unsupported 6-cation-layer HfO$_{2}$ ($\bar{1}$11) slab cleaved from the monoclinic P21/c phase, 2 H$_{2}$O adsorbed on each surface per 44 Å² cell
functional: r2SCAN+rVV10
remark: not checked against measurements
average metal–OH bond length of surface μ_2-OH: 2.19 angstrom
mean Bader charge of surface μ_2-OH: -0.69 e
mean cation–H$_{2}$O bond distance for 1-fold coordinated H$_{2}$O at the surface: 2.27 angstrom
average Bader charge on surface H$_{2}$O species coordinated to 1 metal atom: 0.02 e

elementary step AlH$_{3}$(N(CH$_{3}$)$_{3}$)* → AlH$_{2}$(N(CH$_{3}$)$_{3}$)* + H* over the Al-terminated Ni$_{2}$Al$_{3}$(10$\bar{1}$1) slab
functional: rev-vdW-DF2
remark: this method missed its lab check
activation barrier relative to the adsorbed reactant: 0.49 eV
E$_{TS}$ − E(gas-phase reactant): -1.58 eV

gas-phase reaction of RuCl4 with HN(CH3)2 to form Ru(N(CH3)2)Cl3 by proton transfer and HCl elimination
functional: ωB97X-D3(BJ)
r(H-N) for the reacting bond of reactant 2: 1.01 angstrom
MBO of the reacting H–N bond in reactant 2: 0.98

β-Ga2O3 in C2/m, Be on Ga's site next to interstitial Li, charge +1, spin 1/2, on the Ga site with 4 O at a mean 1.84 Å, about Cs symmetry, nucleus: O with 1 Be at 1.56 Å and 2 Ga at 1.83 to 1.94 Å, 2.93 Å from the atom with the most spin, mean of 2 alike
functional: HSE06
p-projected spin magnetization within the atom's PAW sphere: 0.021 electrons

monoclinic (P21/c) HfO2 with La on 3.12% of the cation sites, Y on 3.12% of the cation sites and compensating vacancies on 1.56% of the O sites, stress-free, one quasi-random Hf30LaYO63 cell
functional: HSE06
remark: not checked against measurements
short lattice constant of the pseudocubic cell: 5.150 angstrom
intermediate edge length of the pseudocubic cell: 5.200 angstrom
longest pseudocubic lattice parameter: 5.323 angstrom

amorphous indium zinc oxide with an atomic In:Zn ratio of 1:3, O atom (bonded to 2 In and 2 Zn; 3.14 Å from the defect) at an O vacancy (charge 0; the missing O was bonded to 4 Zn; nearest metals Zn at 1.6 Å, Zn at 1.8 Å, Zn at 1.9 Å, Zn at 2.1 Å and Zn at 3.5 Å)
functional: LAK on r2SCAN geometries
remark: such values missed their lab check; a learned potential made the glass
C_Q(¹⁷O): 2.66 MHz

interstitial O in amorphous In-Ga oxide (In:Ga = 1:5)
functional: HSE06 (relaxed in HSE06)
remark: a learned potential made the glass; not checked against measurements; a lower hop is often missed
standard deviation over sites of the lowest single-hop barrier (charge -2, the spare oxide ion moves on): 0.29 eV

I-transfer step SiIN(C(CH$_{3}$)(NCH(CH$_{3}$)$_{2}$))(CH(CH$_{3}$)$_{2}$)* → SiN(C(CH$_{3}$)(NCH(CH$_{3}$)$_{2}$))(CH(CH$_{3}$)$_{2}$)* + I* on the Ni/Si-terminated NiSi(010) surface (axes b < a < c)
functional: rev-vdW-DF2
remark: not checked against measurements; the surface itself rearranges
reaction energy E$_{rxn}$, non-interacting separate adsorbates: -0.66 eV